Computed values

At the HSE level, the (001) surface of CaRhP (P2_13) (6.1 Å film) shows a work function of 3.57 eV.
At the GGA-PBEsol level, the (110) surface of Ca2AuN (Cmcm) (10.3 Å film) (remark: doubtful) shows a work function of 2.55 eV.